Computed values

Q: What does DFT (PBE) give for Pb3STe2 [I4/mmm]?
A: The mean atomic volume is 33 Å3/atom.

Q: What does DFT (PBEsol) give for lanthanum yttrium oxide (LaYO3) [P3m1] (-3.6% (11-20) biaxial strain)?
A: The one-third of the trace of the high-frequency dielectric tensor is 4.740 and the static refractive index n(0) averaged over directions is 2.177.